First-principles data

m-HfO$_2$, Sn dopant on a Hf site, charge -1, spin 1/2, about C1 symmetry, nucleus: O with 2 Hf at 2.02 to 2.10 Å and 1 Sn at 2.09 Å, 2.09 Å from the atom with the most spin | DD-PBE0 on HSE06 geometries (remark: this charge is never the stable one) | isotropic ¹⁷O hyperfine constant A$_{iso}$ -76.6 MHz | ¹⁷O axial hyperfine parameter b with A∥ = a + 2b -10.1 MHz | ¹⁷O quadrupolar coupling constant C$_Q$ -2.67 MHz | atomic spin population (Voronoi partitioning) 0.068 electrons
quartz (SiO$_2$) in P3$_2$21, oxygen–silicon divacancy, charge -1, spin 1/2, about C1 symmetry, nucleus: O with 1 Si at 1.59 Å, with the most spin | HSE06 | isotropic ¹⁷O hyperfine constant A$_{iso}$ -63.5 MHz | ¹⁷O axial hyperfine parameter b with A∥ = a + 2b -75.8 MHz | ¹⁷O quadrupolar coupling constant C$_Q$ -7.77 MHz | η 0.70 | atomic spin population (Voronoi partitioning) 0.491 electrons | N$_s$↑ − N$_s$↓ in the atom's PAW sphere 0.011 electrons